Simulation summary

4H-SiC (P6<sub>3</sub>mc), manganese on the carbon site, 4H polytype, quasi-cubic (k) C site, charge +1, 2 unpaired electrons, Mn relaxed off the site, like an interstitial beside a vacancy; PBEsol (remark: from a small supercell, whose images affect the defect strongly); on-site force constant of Mn (softest direction): 8.0 eV/Å²; on-site force constant of Mn (intermediate direction): 23.7 eV/Å²; on-site force constant of Mn (stiffest direction): 23.9 eV/Å²